Within HSE06-D3//r²SCAN+rVV10, hydroxylated α-Al2O3(0001) (15.3 bridging OH per nm²) with adsorbed AlCl (coverage 0.73 per nm², intact) (remark: not checked against measurements; partly dissociated, with a bond stretched by over 18%) is found to have an adsorption energy (negative if bound) of -1.32 eV.

Within r²SCAN+rVV10//rev-vdW-DF2, atomic I adsorbed on Al-terminated θ-CuAl2(001) precovered with 8.2 Cl per nm² (1.46 nm² cell) (remark: the same calculation in rev-vdW-DF2 missed its lab check on clean surfaces; the surface itself rearranges; the layer rearranges into a higher form than its reference, and a lower one may exist) is found to have an adsorption energy E_ads (negative = bound) of -2.02 eV and a ΔΔE_ads vs. clean surface (positive = weaker binding) of 0.96 eV.

Sn(NMe2)4 adsorbed on bare TiN(100) (coverage 0.86 per nm², intact) was studied in rev-vdW-DF2 (remark: the same calculation in r2SCAN+rVV10 missed its lab check; at best metastable, as a reacted form is lower in r2SCAN+rVV10), where its adsorption energy (negative if bound) equals -1.13 eV.

Within HSE06-D3//r²SCAN+rVV10, HCl on F/H-terminated AlN(10-10) (one F atop every surface Al, one H atop every surface N) (coverage 1.08 per nm², intact) (remark: not checked against measurements) is found to have an adsorption energy (negative if bound) of -0.44 eV.

Within rev-vdW-DF2//r²SCAN+rVV10, GaF3 adsorbed on α-cristobalite SiO2(101) with 4.9 single silanols per nm² (coverage 0.61 per nm², intact) (remark: the same calculation in r2SCAN+rVV10 missed its lab check) is found to have an adsorption energy (negative if bound) of -1.46 eV.

HfI4 adsorbed on Ru(0001) bearing a monolayer H overlayer in fcc hollows (coverage 0.99 per nm², intact) was studied in rev-vdW-DF2 (remark: not checked against measurements), where its adsorption energy (negative if bound) equals -0.59 eV.

HCHO adsorbate on a clean RuAl(110) substrate (coverage 1.00 per nm², intact) was studied in RPBE (remark: the same calculation in r2SCAN+rVV10 missed its lab check), where its adsorption energy (negative if bound) equals -0.98 eV.

atomic F adsorbed on Rh(111) precovered with 4.0 I per nm² (1.01 nm² cell) was studied in r²SCAN+rVV10//rev-vdW-DF2 (remark: the same calculation in rev-vdW-DF2 missed its lab check on clean surfaces; the slab's lower magnetic state isn't used), where its adsorption energy E_ads (negative = bound) equals -3.68 eV and its ΔΔE_ads vs. clean surface (positive = weaker binding) equals 0.07 eV.

Within rev-vdW-DF2, iPrOH adsorbed on bare β-Mo2N(001) (coverage 0.69 per nm², intact) (remark: the same calculation in r2SCAN+rVV10 missed its lab check; the surface is metastable, as it has a lower form) is found to have an adsorption energy (negative if bound) of -1.04 eV.

Within HSE06-D3//r²SCAN+rVV10, AlMe2Cl on the (110) face of bare InAs (coverage 0.64 per nm², intact) (remark: the same calculation in r2SCAN+rVV10 missed its lab check; counts from the monomer, though the vapour can be largely dimers) is found to have an adsorption energy (negative if bound) of -1.83 eV.

Within r²SCAN+rVV10//rev-vdW-DF2, SiCl2 on Si-terminated CoSi2(111) with 10.8 O atoms per nm² preadsorbed (1.12 nm² cell) (remark: the same calculation in rev-vdW-DF2 missed its lab check on clean surfaces; the surface itself rearranges; the layer rearranges into a lower form than its reference; an adsorbed state may be short-lived; the layer has a lower arrangement that the search missed; may include a further rebuilding of the surface) is found to have an adsorption energy E_ads (negative = bound) of -1.89 eV and a ΔΔE_ads vs. clean surface (positive = weaker binding) of 0.85 eV.

Within r²SCAN+rVV10//rev-vdW-DF2, O2 on Si-terminated C54-TiSi2(111) (remark: the same calculation in rev-vdW-DF2 missed its lab check; some starts fell apart, so it may be short-lived) is found to have an adsorption energy E_ads (negative = bound) of -2.33 eV and a formation energy relative to H2O(g) and H2(g) of 2.63 eV.

SiH3(NMe2) adsorbed on bare monoclinic HfO2(001) (coverage 0.95 per nm², intact) was studied in r²SCAN+rVV10 (remark: not checked against measurements; the surface is metastable, as it has a lower form; at best metastable, as a reacted form is lower in r2SCAN+rVV10; a bond of the surface opens), where its adsorption energy (negative if bound) equals -2.12 eV.

Within RPBE-D3//r²SCAN+rVV10, HCOOH adsorbed on chlorinated rutile TiO2(110), with 2.6 terminal Cl and 2.6 bridging Cl per nm² (coverage 0.87 per nm², intact) (remark: not checked against measurements; depends on the slab's thickness) is found to have an adsorption energy (negative if bound) of -1.03 eV.

CH4/W(110) was studied in RPBE//rev-vdW-DF2 (remark: the same calculation in rev-vdW-DF2 missed its lab check), where its adsorption energy E_ads (negative = bound) equals 0.07 eV.

Within ωB97M-V//r²SCAN+rVV10, tricarbonyl(2,3-dimethylbutadiene)ruthenium adsorbed on amorphous Si2N2O with 1.7 NH2, 3.4 OH and 3.4 NH per nm² (coverage 0.85 per nm², intact) (remark: not checked against measurements; one small patch, and a learned potential made the glass; the surface is metastable, as it has a lower form) is found to have an adsorption energy (negative if bound) of -0.90 eV.

Zr(NMe2)4 adsorbed on Si(100)-(2×1), with one OH and one H on each dimer, and every OH on the same side of the row (coverage 0.85 per nm², intact) was studied in RPBE-D3//r²SCAN+rVV10 (remark: not checked against measurements; at best metastable, as a reacted form is lower in r2SCAN+rVV10), where its adsorption energy (negative if bound) equals -1.10 eV.

Within RPBE-D3//r²SCAN+rVV10, SiMe3(NHSiMe3) adsorbed on β-Si3N4(0001) with 6.0 NH2 and 6.0 NH per nm² (coverage 0.67 per nm², intact) (remark: not checked against measurements) is found to have an adsorption energy (negative if bound) of -0.69 eV.

SiBrCl3* on Si-terminated Mo5Si3(110) was studied in r²SCAN+rVV10//rev-vdW-DF2 (remark: the same calculation in rev-vdW-DF2 missed its lab check), where its adsorption energy E_ads (negative = bound) equals -0.47 eV and its ΔE_form (ref. HCl(g), SiH4(g), HBr(g), H2(g)) equals -3.73 eV.

O2 adsorbed on Si-terminated Mo3Si(110) was studied in rev-vdW-DF2 (remark: this method missed its lab check), where its adsorption energy E_ads (negative = bound) equals -2.50 eV and its formation energy relative to H2O(g) and H2(g) equals 2.35 eV.

H2S/TiO2-terminated tetragonal SrTiO3(001) (clean) (coverage 0.83 per nm², intact) was studied in rev-vdW-DF2//r²SCAN+rVV10 (remark: not checked against measurements; the real surface's reconstruction is left out), where its adsorption energy (negative if bound) equals -0.60 eV.

Within RPBE//rev-vdW-DF2, HI* on Si-terminated NiSi2(111) (remark: the same calculation in rev-vdW-DF2 missed its lab check; some starts fell apart, so it may be short-lived) is found to have an adsorption energy E_ads (negative = bound) of 0.07 eV.

Within r²SCAN+rVV10//rev-vdW-DF2, cyclo[C(CCH2)CHCHCHCH] adsorbed on Al/Ir-terminated IrAl(110) (remark: the same calculation in rev-vdW-DF2 missed its lab check) is found to have an adsorption energy E_ads (negative = bound) of -3.54 eV and a formation energy relative to CH4(g) and H2(g) of 7.87 eV.

CO2/Pt(111), clean surface (coverage 0.94 per nm², intact) was studied in vdW-DF2 (remark: the same calculation in r2SCAN+rVV10 missed its lab check), where its adsorption energy (negative if bound) equals -0.18 eV.